{"formula": "CrRbSe2O8", "sg": "P-3, #147", "case": "parallel spin alignment", "xc": "DFT (r2SCAN)", "largest on-site spin moment [μB]": 2.832}
{"formula": "36H-SiC", "case": "+0.5% biaxial strain parallel to (0001)", "xc": "DFT (PBEsol)", "out-of-plane strain ε_⊥ for the (0001) orientation [%]": -0.106}